We ran PBEsol on rhombohedral GeSi3 in R3m ((0001) in-plane biaxial strain of +1.5%) and found that its minimum optical phonon frequency ω_min at the Γ point (imaginary modes negative) is 89.94 cm⁻¹.

When cubic CoCuIr4O8 in F-43m is calculated with r2SCAN, the net magnetization is 0.28 μB per atom.

When orthorhombic ZrI5 in Cmcm is calculated with LDA (remark: doubtful: it includes the strain energy of another functional's geometry), the formation enthalpy is -1.04 eV per atom.

When orthorhombic InSb in Pmmn (uniaxial [100] strain of -2.25%) is calculated with LAK, the density of states within about 0.2 eV of the Fermi energy is 0.362 states/eV per atom.